{"compound": "monoclinic Au5Cu2Pd4", "space_group": "C2/m, no. 12", "method": "DFT (r2SCAN)", "optical reflectivity R at 450 nm [%]": 53, "optical reflectivity R at 550 nm [%]": 58, "optical reflectivity R at 633 nm [%]": 61, "optical reflectivity R at 650 nm [%]": 62}
{"compound": "PrMgNi4", "space_group": "F-43m", "method": "DFT (r2SCAN)", "optical reflectivity R at 450 nm [%]": 47, "optical reflectivity R at 550 nm [%]": 55, "optical reflectivity R at 633 nm [%]": 65, "optical reflectivity R at 650 nm [%]": 66}
{"compound": "Zr4C2SbTe", "space_group": "P-6m2", "method": "DFT (r2SCAN)", "optical reflectivity R at 450 nm [%]": 39, "optical reflectivity R at 550 nm [%]": 43, "optical reflectivity R at 633 nm [%]": 53, "optical reflectivity R at 650 nm [%]": 54}
{"compound": "Ca4Zn3Al", "space_group": "R-3m", "method": "DFT (r2SCAN)", "optical reflectivity R at 450 nm [%]": 60, "optical reflectivity R at 550 nm [%]": 55, "optical reflectivity R at 633 nm [%]": 47, "optical reflectivity R at 650 nm [%]": 47}
{"compound": "cubic PtBiS", "space_group": "P213, no. 198", "method": "DFT (r2SCAN)", "optical reflectivity R at 450 nm [%]": 44, "optical reflectivity R at 550 nm [%]": 47, "optical reflectivity R at 633 nm [%]": 48, "optical reflectivity R at 650 nm [%]": 48}
{"compound": "tetragonal Ga2ZnRhBa", "space_group": "P4/mmm, no. 123", "method": "DFT (r2SCAN)", "optical reflectivity R at 450 nm [%]": 52, "optical reflectivity R at 550 nm [%]": 46, "optical reflectivity R at 633 nm [%]": 46, "optical reflectivity R at 650 nm [%]": 45}
{"compound": "tetragonal AgCuHf4", "space_group": "P4/mmm, no. 123", "method": "DFT (r2SCAN)", "optical reflectivity R at 450 nm [%]": 54, "optical reflectivity R at 550 nm [%]": 51, "optical reflectivity R at 633 nm [%]": 51, "optical reflectivity R at 650 nm [%]": 51}
{"compound": "BiMn2PtO8", "space_group": "Cmmm", "method": "r2SCAN+U", "optical reflectivity R at 450 nm [%]": 28, "optical reflectivity R at 550 nm [%]": 24, "optical reflectivity R at 633 nm [%]": 22, "optical reflectivity R at 650 nm [%]": 22}
{"compound": "tetragonal Ru3Ti2Y", "space_group": "P4/mmm, no. 123", "method": "DFT (r2SCAN)", "optical reflectivity R at 450 nm [%]": 58, "optical reflectivity R at 550 nm [%]": 56, "optical reflectivity R at 633 nm [%]": 59, "optical reflectivity R at 650 nm [%]": 59}
{"compound": "TiPd2", "space_group": "Immm", "method": "DFT (r2SCAN)", "optical reflectivity R at 450 nm [%]": 52, "optical reflectivity R at 550 nm [%]": 51, "optical reflectivity R at 633 nm [%]": 47, "optical reflectivity R at 650 nm [%]": 48}
{"compound": "monoclinic Zn2Ca3Ge2", "space_group": "C2/m, no. 12", "method": "DFT (r2SCAN)", "optical reflectivity R at 450 nm [%]": 49, "optical reflectivity R at 550 nm [%]": 52, "optical reflectivity R at 633 nm [%]": 50, "optical reflectivity R at 650 nm [%]": 48}
{"compound": "orthorhombic Cu4ZrY", "space_group": "Pmmm, no. 47", "method": "DFT (r2SCAN)", "optical reflectivity R at 450 nm [%]": 44, "optical reflectivity R at 550 nm [%]": 63, "optical reflectivity R at 633 nm [%]": 73, "optical reflectivity R at 650 nm [%]": 74}
{"compound": "cubic CoSn2 (cobalt distannide)", "space_group": "Fm-3m, no. 225", "method": "DFT (r2SCAN)", "optical reflectivity R at 450 nm [%]": 41, "optical reflectivity R at 550 nm [%]": 59, "optical reflectivity R at 633 nm [%]": 52, "optical reflectivity R at 650 nm [%]": 49}
{"compound": "hexagonal Zn6Au4La", "space_group": "P-6m2, no. 187", "method": "DFT (r2SCAN)", "optical reflectivity R at 450 nm [%]": 61, "optical reflectivity R at 550 nm [%]": 71, "optical reflectivity R at 633 nm [%]": 77, "optical reflectivity R at 650 nm [%]": 77}
{"compound": "tetragonal Ni5TiGe", "space_group": "P4/mmm, no. 123", "method": "DFT (r2SCAN)", "optical reflectivity R at 450 nm [%]": 63, "optical reflectivity R at 550 nm [%]": 68, "optical reflectivity R at 633 nm [%]": 66, "optical reflectivity R at 650 nm [%]": 66}
{"compound": "Pd6CuSn", "space_group": "P4/mmm", "method": "DFT (r2SCAN)", "optical reflectivity R at 450 nm [%]": 56, "optical reflectivity R at 550 nm [%]": 62, "optical reflectivity R at 633 nm [%]": 62, "optical reflectivity R at 650 nm [%]": 63}
{"compound": "cubic Ta3Ti3N", "space_group": "Fd-3m, no. 227", "method": "DFT (r2SCAN)", "optical reflectivity R at 450 nm [%]": 57, "optical reflectivity R at 550 nm [%]": 59, "optical reflectivity R at 633 nm [%]": 58, "optical reflectivity R at 650 nm [%]": 57}
{"compound": "cubic Ru6Ta2B", "space_group": "Fm-3m, no. 225", "method": "DFT (r2SCAN)", "optical reflectivity R at 450 nm [%]": 64, "optical reflectivity R at 550 nm [%]": 58, "optical reflectivity R at 633 nm [%]": 52, "optical reflectivity R at 650 nm [%]": 51}
{"compound": "MgPtGe", "space_group": "F-43m", "method": "DFT (r2SCAN)", "optical reflectivity R at 450 nm [%]": 38, "optical reflectivity R at 550 nm [%]": 79, "optical reflectivity R at 633 nm [%]": 83, "optical reflectivity R at 650 nm [%]": 84}
{"compound": "RhAg3Zn4", "space_group": "P4/mmm", "method": "DFT (r2SCAN)", "optical reflectivity R at 450 nm [%]": 53, "optical reflectivity R at 550 nm [%]": 68, "optical reflectivity R at 633 nm [%]": 77, "optical reflectivity R at 650 nm [%]": 78}
{"compound": "hexagonal InPdDy", "space_group": "P-62m, no. 189", "method": "DFT (r2SCAN)", "optical reflectivity R at 450 nm [%]": 50, "optical reflectivity R at 550 nm [%]": 47, "optical reflectivity R at 633 nm [%]": 49, "optical reflectivity R at 650 nm [%]": 50}
{"compound": "Y3Mg3IrCuAu", "space_group": "P-6", "method": "DFT (r2SCAN)", "optical reflectivity R at 450 nm [%]": 55, "optical reflectivity R at 550 nm [%]": 59, "optical reflectivity R at 633 nm [%]": 61, "optical reflectivity R at 650 nm [%]": 61}
{"compound": "RhCuZn4", "space_group": "Cmcm", "method": "DFT (r2SCAN)", "optical reflectivity R at 450 nm [%]": 50, "optical reflectivity R at 550 nm [%]": 53, "optical reflectivity R at 633 nm [%]": 60, "optical reflectivity R at 650 nm [%]": 62}
{"compound": "tetragonal Pt12ZrHf3", "space_group": "P4/mmm, no. 123", "method": "DFT (r2SCAN)", "optical reflectivity R at 450 nm [%]": 58, "optical reflectivity R at 550 nm [%]": 53, "optical reflectivity R at 633 nm [%]": 62, "optical reflectivity R at 650 nm [%]": 63}